formula  case  functional  remark  surface stress along the cell's 5.27 Å edge (positive if tensile) [N/m]  surface stress perpendicular to the cell's 5.27 Å edge (positive if tensile) [N/m]  magnitude of the shear surface stress along the cell's 5.27 Å edge [N/m]
a free-standing (110) film of 8 cation layers cut from monoclinic (P21/c) Hf0.5Zr0.5O2  Hf and Zr in alternate planes, with 1 × (O replaced by 2 Cl) on each face per 38 Å² cell  r²SCAN+rVV10  not checked against measurements  -1.20  0.21  0.12